Si at the Ir Σ3 (112)[1-10] symmetric tilt GB (fcc), solute on the Ir site 1.4 Å away from the interface plane, boundary area of 0.72 nm² per solute atom; DFT-r2SCAN (remark: this method missed its lab check); segregation energy from a substitutional site in bulk Ir (negative if bound) -0.50 eV